Calculated properties

Q: What does optPBE-vdW give for rock-salt zirconium nitride (Fm-3m) (sheared by +4.5% between the [001] and [110] axes) (remark: without LO-TO splitting)?
A: The maximum zone-center phonon frequency (no LO-TO splitting) is 478 cm^-1.

Task: estimate the r2SCAN+D3(BJ) result for ZrPtSSe3 (P3m1) (remark: without LO-TO splitting).
Answer: maximum zone-center phonon frequency (no LO-TO splitting) 320 cm^-1

Q: What does EAM (force field) give for PdAl2 (Fm-3m) (sheared by +4.5% between the [110] and [001] axes) (remark: without LO-TO splitting)?
A: The maximum zone-center phonon frequency (no LO-TO splitting) is 222 cm^-1.

Q: What does DFT-PBEsol give for ScLiZnAl (F-43m) (remark: without LO-TO splitting)?
A: The maximum zone-center phonon frequency (no LO-TO splitting) is 410 cm^-1.